Calculated properties

At the r2SCAN level, Cd$_{4}$Zn$_{11}$TiSe$_{16}$ (cadmium zinc titanium selenide) [I$\bar{4}$2m] shows an E$_{f}$ of -0.8 eV/atom.

According to r2SCAN, intermetallic Mn$_{2}$FeGa$_{3}$ [Cmce] has an E$_{f}$ of -0.2 eV/atom.

At the r2SCAN level, intermetallic TiNbBe$_{4}$ [F$\bar{4}$3m] shows an E$_{f}$ of -0.2 eV/atom.

At the PBEsol level, Pt$_{3}$Ge (platinum germanide) [I4/mcm] shows an E$_{f}$ of -0.3 eV/atom.

At the r2SCAN level, Sc$_{3}$SnO (scandium tin oxide) [P4/mbm] shows an E$_{f}$ of -1.6 eV/atom.

At the r²SCANh level, La$_{7}$InAl$_{7}$TiO$_{24}$ [P1] shows an E$_{f}$ of -3.4 eV/atom.

According to r²SCAN+U, Fe7Si4O16 [P21/c] has an E$_{f}$ of -2.2 eV/atom.

According to r2SCAN, HfSbH [P-6m2] has an E$_{f}$ of -0.6 eV/atom.

At the r²SCAN+rVV10 level, Sr5Sb2O2 [Ima2] shows an E$_{f}$ of -2.0 eV/atom.

According to r2SCAN, Cs$_{2}$MgBr$_{4}$ (cesium magnesium bromide) [Pnma] has an E$_{f}$ of -1.9 eV/atom.

According to PBE0, Pb$_{8}$Ge$_{7}$WF$_{48}$ [P$\bar{1}$] has an E$_{f}$ of -2.6 eV/atom.

According to r²SCAN+rVV10, Cu$_{7}$Si (copper silicide) [P$\bar{6}$m2] has an E$_{f}$ of 0.0 eV/atom.

At the r²SCAN+U level, SrCrTeO$_{6}$ [C2] shows an E$_{f}$ of -2.1 eV/atom.

At the r2SCAN level, intermetallic Cu$_{4}$Zn$_{3}$Ga$_{2}$ [P4/mmm] shows an E$_{f}$ of -0.1 eV/atom.

According to r2SCAN, In$_{7}$Ga$_{8}$Al$_{16}$CrO$_{48}$ [C2] has an E$_{f}$ of -2.5 eV/atom.

According to r²SCAN+rVV10, TiNiSi-type LaPtSn [Pnma] has an E$_{f}$ of -1.2 eV/atom.

At the r2SCAN level, intermetallic Hf$_{5}$NiSn$_{3}$ [P6$_{3}$/mcm] shows an E$_{f}$ of -0.5 eV/atom.

At the r²SCAN+rVV10 level, Ba$_{4}$SnS$_{5}$ (barium tin sulfide) [I4/m] shows an E$_{f}$ of -2.0 eV/atom.

At the r²SCAN+rVV10 level, FeSb$_{3}$O$_{7}$ [C222$_{1}$] shows an E$_{f}$ of -1.3 eV/atom.

According to r²SCAN+rVV10, Sr$_{3}$GaGe$_{3}$ (strontium gallium germanide) [Imm2] has an E$_{f}$ of -0.7 eV/atom.

At the HSE06 level, ordered Cd$_{0.2}$Zn$_{0.8}$O [I$\bar{4}$m2] shows an E$_{f}$ of -1.4 eV/atom.

According to r2SCAN, SrCa3Pt [Cmmm] has an E$_{f}$ of -0.5 eV/atom.

According to r2SCAN, MnZn$_{15}$Ge$_{16}$P$_{32}$ [I$\bar{4}$] has an E$_{f}$ of -0.3 eV/atom.

At the r2SCAN level, NaTa$_{3}$O$_{8}$ (sodium tantalum oxide) [P2$_{1}$/c] shows an E$_{f}$ of -3.0 eV/atom.

At the r2SCAN level, ZnPdF$_{6}$ (zinc palladium fluoride) [R$\bar{3}$] shows an E$_{f}$ of -1.9 eV/atom.

According to r²SCANh, ZrSi$_{26}$C$_{27}$ [F$\bar{4}$3m] has an E$_{f}$ of -0.3 eV/atom.

According to r2SCAN, CsCl-type SrCd has an E$_{f}$ of -0.3 eV/atom.

At the r2SCAN level, NeY$_{16}$Hf$_{4}$N$_{20}$ [P$\bar{4}$] (spin-restricted) shows an E$_{f}$ of -1.8 eV/atom.

At the r²SCAN+rVV10 level, silicon monotelluride [R3m] shows an E$_{f}$ of 0.2 eV/atom.

According to r2SCAN, BiAuO$_{2}$ (bismuth gold oxide) [R$\bar{3}$m] has an E$_{f}$ of -0.7 eV/atom.

At the r2SCAN level, K$_{3}$AsSe$_{3}$ [P2$_{1}$3] shows an E$_{f}$ of -1.1 eV/atom.

According to HSE06, Bi$_{2}$MgSnO$_{6}$ (bismuth magnesium tin oxide) [R3] has an E$_{f}$ of -1.6 eV/atom.